DFT results

| formula | case | method | calculated Eg (direct) [eV] |
|---|---|---|---|
| MgZnTe2 | (110) film, about 11 Å thick, with Se for the outermost Te | DFT-PBEsol | 1.708 |